Calculated properties

crystal & case & functional & remark & thermodynamic transition level ε(+2/+1) relative to the Si valence band maximum [eV] \\
\hline
S on Si's site near the interface of SiO2 on Si(001) & 4.0 Å into the Si from interface 1 & r2SCAN meta-GGA & one site in one model; one charge is only metastable; the same calculation in HSE06 missed its lab check & -0.12 \\